| formula | space group | case | functional | remark | result |
|---|---|---|---|---|---|
| tetragonal Nb4CuGa | No. 97 | - | PBEsol+DMFT | - | largest persistent d-electron local moment in the paramagnet 0.120 Bohr magnetons; largest instantaneous d-shell magnetic moment 1.761 Bohr magnetons; quasiparticle mass enhancement factor m*/m_b 1.115 |
| NaMnSb | P4/nmm | - | PBEsol+DMFT | not the ground state | largest persistent d-electron local moment in the paramagnet 3.896 Bohr magnetons; largest instantaneous d-shell magnetic moment 3.985 Bohr magnetons |
| orthorhombic Ti4PtZn | No. 65 | - | PBEsol+DMFT | - | largest persistent d-electron local moment in the paramagnet 0.126 Bohr magnetons; largest instantaneous d-shell magnetic moment 1.663 Bohr magnetons; quasiparticle mass enhancement factor m*/m_b 1.152 |
| Co3Ge | Pm-3m | - | PBEsol+DMFT | - | largest persistent d-electron local moment in the paramagnet 0.476 Bohr magnetons; largest instantaneous d-shell magnetic moment 1.487 Bohr magnetons; quasiparticle mass enhancement factor m*/m_b 1.824 |
| triclinic manganese(II) tungstate | No. 2 | - | PBEsol+DMFT | not the ground state | largest persistent d-electron local moment in the paramagnet 4.791 Bohr magnetons; largest instantaneous d-shell magnetic moment 4.813 Bohr magnetons |
| MnReAl10 | Imm2 | - | PBEsol+DMFT | - | largest persistent d-electron local moment in the paramagnet 0.359 Bohr magnetons; largest instantaneous d-shell magnetic moment 2.002 Bohr magnetons; quasiparticle mass enhancement factor m*/m_b 1.186 |
| CuAl2-type Ta2Ni | I4/mcm | on the lattice of Ta2Si | PBEsol+DMFT | - | largest persistent d-electron local moment in the paramagnet 0.055 Bohr magnetons; largest instantaneous d-shell magnetic moment 1.088 Bohr magnetons; quasiparticle mass enhancement factor m*/m_b 1.059 |
| MoP | P-6m2 | - | PBEsol+DMFT | - | largest persistent d-electron local moment in the paramagnet 0.056 Bohr magnetons; largest instantaneous d-shell magnetic moment 1.716 Bohr magnetons; quasiparticle mass enhancement factor m*/m_b 1.089 |